First-principles data

| Formula | System | Method | Remark | Stable charge across the gap of GaN [e] |
|---|---|---|---|---|
| Ga dangling bond (backed by three N) with added Cl near the interface of Al2SiO5 on GaN(0001) | in the GaN, 0.8 Å away from interface 1 with Al2SiO5, gallium face (0001) | r2SCAN | one site in one model; shallow levels aren't counted; a lower structure may be missing; the passivant also bonds to other atoms | 0.00 |